r²SCAN+rVV10 run on orthorhombic chlorotrifluoromethane (CClF3) in Cmc21 finished: ΔEf = -1.6 eV/atom
r²SCAN+rVV10 run on monoclinic La2OCl3 in C2/m finished: ΔEf = -3.0 eV/atom
r²SCAN+U run on trigonal NpCdKCl6 in P-31c finished: ΔEf = -2.0 eV/atom
r2SCAN meta-GGA run on tetragonal Ni2HfSi2 in I4/mmm finished: ΔEf = -0.8 eV/atom
r²SCAN+rVV10 run on cubic HfInAg3Te4 in P-43m finished: ΔEf = -0.3 eV/atom
r2SCAN meta-GGA run on rhombohedral AlBiO3 in R-3c finished: ΔEf = -2.2 eV/atom
r2SCAN meta-GGA run on Ag8Al3 in C2/m finished: ΔEf = 0.0 eV/atom
r2SCAN meta-GGA run on tetragonal Ga2NbTi2 in P4/mbm finished: ΔEf = -0.4 eV/atom
r²SCAN+rVV10 run on tetragonal Sr2K3Cl7 in I4/mmm finished: ΔEf = -2.5 eV/atom
r2SCAN meta-GGA run on orthorhombic GaIn2La5 in Pbam finished: ΔEf = -0.5 eV/atom
r²SCAN+rVV10 run on Tl2CdNpS4 in P2/m finished: ΔEf = -1.1 eV/atom
r2SCAN meta-GGA run on tetragonal In2Rh4SrGe4 in I-42m finished: ΔEf = -0.6 eV/atom
r²SCAN+rVV10 run on monoclinic CaRaBr4 in P2/c finished: ΔEf = -2.4 eV/atom
r2SCAN meta-GGA run on orthorhombic CoMn2 in Cmcm finished: ΔEf = -0.2 eV/atom
r²SCAN+rVV10 run on Y3Se in R-3m finished: ΔEf = -1.0 eV/atom
r2SCAN meta-GGA run on TiWFe4 in F-43m finished: ΔEf = 0.0 eV/atom